First-principles data

Measurements on CsH (Fm-3m) find a density of 3.42 g/cm³ (rock salt, direct determination) and a cohesive energy of 82 kcal/mol, or 1.78 eV per atom. r2SCAN meta-GGA predicts that rocksalt cesium hydride (space group No. 225) has a D$_{calc}$ of 3.42 g/cm³, a decomposition energy (negative if stable) of -69 meV/atom and an energy of cohesion of 1.77 eV per atom.

As measured, GeAs (C2/m) has a density of 5.37 g/cm³ (SiAs type, directly measured density). r²SCAN+rVV10 gives monoclinic germanium arsenide (space group No. 12) a D$_{calc}$ of 5.19 g/cm³, a decomposition energy (negative if stable) of -12 meV/atom and an energy of cohesion of 3.62 eV per atom.

r²SCAN+D4 predicts that BiHgO2Br (space group C2/c) has a D$_{calc}$ of 8.30 g/cm³ and a decomposition energy (negative if stable) of 22 meV/atom.

r2SCAN meta-GGA gives rubidium hydrosulfide (RbHS) (space group No. 129) a D$_{calc}$ of 2.77 g/cm³, a decomposition energy (negative if stable) of 25 meV/atom and an energy of cohesion of 2.89 eV per atom.

r2SCAN meta-GGA gives Ni$_3$Ta$_4$Ti$_2$ (space group No. 140) a D$_{calc}$ of 12.11 g/cm³, a decomposition energy (negative if stable) of 13 meV/atom, an energy of cohesion of 6.38 eV per atom and a density of states at the Fermi level of 1.14 per eV per atom.

r2SCAN meta-GGA predicts that SnAuKCs (space group No. 121) has a D$_{calc}$ of 4.19 g/cm³, a decomposition energy (negative if stable) of 89 meV/atom and an energy of cohesion of 2.36 eV per atom.

r2SCAN meta-GGA gives BaKAs (space group No. 194) a D$_{calc}$ of 4.16 g/cm³, a decomposition energy (negative if stable) of -43 meV/atom and an energy of cohesion of 2.91 eV per atom.

r2SCAN meta-GGA predicts that CuBiBa$_2$O$_6$ (space group No. 225) has a D$_{calc}$ of 7.69 g/cm³, an energy of cohesion of 4.50 eV per atom and a density of states at the Fermi level of 0.09 per eV per atom.

r²SCAN+U predicts that CoPa2O6 (space group Pbcn) has a D$_{calc}$ of 9.12 g/cm³ and a decomposition energy (negative if stable) of -26 meV/atom.

r²SCAN+rVV10 gives Be2(BO3)Br (space group C2) a D$_{calc}$ of 2.82 g/cm³ and an energy of cohesion of 5.96 eV per atom.

As measured, TlBiTe2 (R-3m) has a density of 8.06 g/cm³ (rhombohedral, experimental density). r²SCAN+rVV10 gives thallium bismuth telluride (TlBiTe$_2$) (space group No. 166) a D$_{calc}$ of 8.00 g/cm³, a decomposition energy (negative if stable) of -36 meV/atom and an energy of cohesion of 2.82 eV per atom.

r²SCAN+rVV10 predicts that VLiSe$_2$ (space group No. 164) has a D$_{calc}$ of 4.90 g/cm³, a decomposition energy (negative if stable) of 0 meV/atom, an energy of cohesion of 4.15 eV per atom and a density of states at the Fermi level of 0.18 per eV per atom.

DFT (PBEsol) predicts that pyrochlore Lu2Ge2O7 (space group Fd-3m) has a D$_{calc}$ of 8.53 g/cm³.

r2SCAN meta-GGA predicts that Nb$_3$YO$_6$ (space group No. 71) has a D$_{calc}$ of 6.26 g/cm³ and an energy of cohesion of 6.95 eV per atom.

DFT (PBE) gives Tl$_4$Cs$_5$I$_9$ (space group No. 139) a D$_{calc}$ of 2.88 g/cm³, a decomposition energy (negative if stable) of 59 meV/atom and an energy of cohesion of 2.42 eV per atom.

r2SCAN meta-GGA predicts that BaMn4GeSe3 (space group Amm2) has a D$_{calc}$ of 4.31 g/cm³ and an energy of cohesion of 3.62 eV per atom.